First-principles data

r²SCAN+rVV10 predicts that a neutral Pb-on-Ba antisite in Ba2PbRuO6 (I4/m) (30-atom cell) has a density of states within about 0.4 eV of the Fermi level of 0.143 states/eV per atom, a spin polarisation near the Fermi level of 12.54 %, a net spin moment of the cell of 9.059 μB and a largest spin moment on one atom of 1.817 μB.